| Compound | Symmetry | Case | Method | Remark | Result |
|---|---|---|---|---|---|
| W$_3$SiO$_8$ | C222 | - | WC | doubtful: it includes the strain energy of another functional's geometry | ΔH$_{mix}$ relative to WO$_2$ (I41/amd) and SiO$_2$ (I41/amd) 67.71 meV per atom |
| Cr$_2$Ba$_3$S$_6$ | R$\bar{3}$c | N$_{\mathrm{S}}$ defect, substitution level 1/24 | DFT-r2SCAN | not the ground state | cell length a 11.87 Å; c-axis length 12.96 Å; lattice volume change on a per-atom basis 0.137 % |
| La$_6$P$_5$S | C2/m | neutral Vac$_{\mathrm{P}}$ defect (site 2 of 3), 36-atom cell, chemical potentials of the pure elements | DFT-r2SCAN | - | defect formation energy 3.99 eV |
| LuInI6 | C2 | - | PBEsol+D3 | - | E$_{form}$ -1.35 eV/atom |
| Pb$_2$SrI$_6$ | C2/m | - | rVV10 | - | cell length a 8.076 Å; b lattice parameter 4.664 Å; c-axis length 20.95 Å; density 5.361 g/cm3; nearest-neighbor distance averaged over all atoms 3.286 Å; average distance from I to its 3 nearest neighbors 3.286 Å |
| GaAlS3 | - | sheet | BLYP | - | CBM depth below vacuum 3.52 eV |
| V$_2$InYO$_8$ | I$\bar{4}$m2 | - | DD-r²SCANH | - | theoretical largest E$_g$ near the Fermi energy 5.158 eV; theoretical HOMO-LUMO energy gap ΔE$_{HL}$ 5.158 eV |
| IrTiLiSi | F$\bar{4}$3m | - | DD-r²SCANH | - | theoretical largest E$_g$ near the Fermi energy 1.565 eV; theoretical HOMO-LUMO energy gap ΔE$_{HL}$ 1.565 eV |
| Mn$_3$Rb$_2$S$_4$ | C2/m | neutral Vac$_{\mathrm{Mn}}$ defect (site 1 of 2), supercell size: 36 atoms | DFT-PBEsol | not the ground state | avg. 1NN radial relaxation around the defect (+ outward, − inward) 0.206 Å; greatest distance moved by any host atom 0.274 Å |
| AgRbO$_2$ | Pmmm | neutral Ag$_{\mathrm{i}}$ defect, supercell size: 32 atoms | DFT-r2SCAN | - | greatest distance moved by any host atom 0.255 Å |
| GaSiO$_3$ | P$\bar{3}$1m | (11$\bar{2}$0)-oriented surface, 9.4 Å thin film | DFT-PBEsol | - | theoretical E$_g$ (direct) 3.267 eV |
| Ni$_2$CeSi$_2$ | I4/mmm | (100)-oriented surface, 4.0 Å thin film | DFT-HSE06 | doubtful: it includes the strain energy of another functional's geometry | specific surface energy 1.87 J m⁻² |